DFT results

r²SCAN gives Ca₄HoO(BO₃)₃ (Cm, no. 8) (remark: signs depend on the cell's orientation) a piezoelectric strain coefficient (d11) of 1.4 pC/N, a piezoelectric strain coefficient (d12) of 3.3 pC/N, a piezoelectric strain coefficient (d13) of -3.4 pC/N, a piezoelectric strain coefficient (d15) of 4.8 pC/N, a piezoelectric strain coefficient (d24) of 7.0 pC/N and a piezoelectric strain coefficient (d26) of 9.9 pC/N.